AuF$_2$ in Cmce by r2SCAN+rVV10 -> hole density of states mass 2.3 m_e, effective density of valence states at 300 K 8.5e+19 per cm³, distance to the next valence band of its spin 1.09 eV